compound, system, functional, remark, result
β-Si3N4(0001) surface terminated with 6.0 OH and 6.0 NH per nm², "band of the umbrella of CH3 bonded to Si (3 modes per cell) at the reacting site after the step O-H* + SiMe3(NMe2) → O-SiMe3* + HNMe2, simulation cell of 1.5 nm²", rev-vdW-DF2, not checked against measurements; the product may have lower forms, "infrared intensity (per cell, field normal to the surface) 13 km/mol"
"SiO2(101) (α-cristobalite, 4.9 single silanols/nm²)", "band of the Si-O stretch of OH bonded to Hf and Si (mixed with the bend of OH bonded to Si; motion of the slab's own bonds; 2 modes per cell) at the reacting site after the step O-HfCl3* + H2 → O-HfHCl2* + HCl (earlier: HfCl4 binds at O-H and loses Cl as HCl), simulation cell of 1.6 nm²", GGA-PBEsol, "not checked against measurements; the product may have lower forms; less sure, as it couples to atoms that were held; rough, from few k-points", "infrared intensity (per cell, summed over both in-plane directions) 750 km/mol"
Si(110) with each topmost Si atom capped by a single H, "band of the Si-H stretch of SiH bonded to three Si (3 modes per cell) at the reacting site before the step Si-H* + SiMe3(NMe2) → Si-SiMe3* + HNMe2, simulation cell of 1.3 nm²", r²SCAN+rVV10, not checked against measurements, "infrared intensity (per cell, field normal to the surface) 31 km/mol"
"aminated monoclinic HfO2(001), with 3.8 bridging NH2 and 3.8 bridging OH per nm²", "band of the bend of OH bonded to two Hf (the 2nd highest in wavenumber of 3 such; one mode per cell) at the reacting site after the step N-H* + MoO2Cl2 → N-MoO2Cl* + HCl, 1.1 nm² cell", GGA-PBEsol, not checked against measurements; the product may have lower forms, "infrared intensity (per cell, field normal to the surface) 0.0 km/mol"
"hydroxylated α-Al2O3(0001), with 15.3 bridging OH per nm²", "band of the rock of CH3 bonded to Al (the 2nd highest in wavenumber of 3 such; 4 modes per cell) at the reacting site after the step O-SiMe3* + Al2Me6 → O-Al2Me5* + SiMe4 (earlier: SiMe3(NMe2) binds at O-H and loses NMe2 as HNMe2), 1.4 nm² cell", rev-vdW-DF2, not checked against measurements; the product may have lower forms, "infrared intensity (per cell, field normal to the surface) 98 km/mol"
amorphous InGaZnO4 with 6.9 OH per nm², "band of the Mo-O stretch of O bonded to Ga and Mo (mixed with the Ga-O stretch of O bonded to Ga and Mo; bend of OH bonded to two Zn; one mode per cell) at the reacting site before the step O-MoO2Cl* + H2O → O-MoO2(OH)* + HCl (earlier: MoO2Cl2 binds at O-H and loses Cl as HCl), 1.2 nm² cell", GGA-PBEsol, "not checked against measurements; one small patch, and a learned potential made the glass", "infrared intensity (per cell, field normal to the surface) 6.6 km/mol"
pristine Ru(0001) slab, "band of the C-O stretch of O bonded to C and Ru (one mode per cell) at the reacting site after the step CoCp(CO)2 → Co(C5H5)(CO)* + CO*, simulation cell of 1.0 nm²", rev-vdW-DF2, not checked against measurements; the product may have lower forms, "infrared intensity (per cell, field normal to the surface) 12 km/mol"